Crystal & Symmetry & Case & Method & Remark & Result \\
\hline
HfZrTi2S8 (hafnium zirconium titanium sulfide) & No. 12 & freestanding sheet, 2-layer slab & rVV10 & - & cleaving energy 0.43 J/m^2 \\
AgBO2 & C2/c & (001) surface, 5.7 Å film & PBEsol & - & VBM depth below vacuum 6.39 eV \\
LiPtLa2In2Mg2 & No. 1 & - & MACE-MPA-0 (machine-learned potential) & doubtful: the cell and its end members may not have kept one structure & energy of mixing ΔE_mix (reference states: Mg4La2PtLi and In4La2PtLi, both in space group Amm2) -49.13 meV/atom \\
Ga6Al2N5P3 & Cm & Sn substituting for P (site 3 of 3), 1 in 6 & r2SCAN & - & lattice constant a 13.02 angstrom; length of lattice vector b 3.364 angstrom; lattice parameter c 12.02 angstrom; mean distance between the dopant and its 4 nearest neighbours 2.441 angstrom; atomic volume change ΔΩ/Ω0 2.613 % \\
MgRh2Al & Fm-3m & neutral C interstitial, 32-atom cell, from the pure elements & MS-PBEl & doubtful: it includes the strain energy of another functional's geometry & E_f 3.25 eV \\
CuCdAlS3 (copper cadmium aluminum sulfide) & No. 8 & neutral vacancy on the S sublattice (next to 1 Al, 2 Cd and 1 Cu), 36 atoms per supercell & HSE06 & - & calculated widest gap in the density of states around EF 1.765 eV; calculated electronic gap between occupied and empty levels 1.765 eV \\
Mg3VO4 (magnesium vanadium oxide) & No. 13 & neutral Li in an interstitial position, supercell size: 32 atoms, reference: pure elements & rSCAN & doubtful: it includes the strain energy of another functional's geometry & E_f 5.72 eV \\
Fe9PtPdNi intermetallic & No. 38 & neutral N in an interstitial position, supercell size: 24 atoms, reference: pure elements & SevenNet-l3i5 (machine-learned potential) & - & E_f -0.69 eV \\
MnFePt2Ni12 intermetallic & No. 123 & neutral vacancy on the Ni sublattice (next to 2 Fe, 8 Ni and 2 Pt), 32 atoms per supercell & SOGGA11 & - & DOS within ~0.4 eV of EF 1.454 states/eV per atom; net spin magnetic moment per cell 25.82 Bohr magnetons; maximum site-projected spin moment 3.024 Bohr magnetons \\
Mg5Ta3N8 (magnesium tantalum nitride) & No. 166 & neutral Mg-on-Ta antisite, 32 atoms per supercell & r²SCAN+rVV10 & - & DOS within ~0.4 eV of EF 0.177 states/eV per atom \\
tantalum disilicide & No. 153 & Li incorporated on the Ta sublattice, 1/9 substitution & r²SCAN+rVV10 & - & substitution energy E_sub 2.45 eV \\
SnSc4SbTe2 & No. 10 & Br incorporated on the Te sublattice (site 1 of 2), x_Br = 25% & HSE06 & - & DOS within ~0.4 eV of EF 0.360 states/eV per atom \\
Rb2MgHF3 & - & (100) film, about 10 Å thick ({100} on the underlying tetragonal axes), with K for the outermost Rb & r2SCAN & - & calculated band gap 4.68 eV \\
lead sesquioxide(0 0 1) slab & No. 14 & 10.8 Å slab & r2SCAN & - & VBM depth below vacuum 5.86 eV \\
Y9ZrIn6 & P-1 & close pair & r2SCAN & - & d_min(Zr–Zr) 2.571 angstrom \\
PdSeO3 & C2/m & sheet, 2 layers & optB88-vdW & - & hole effective mass (harmonic mean over directions) 1.731 m_0 \\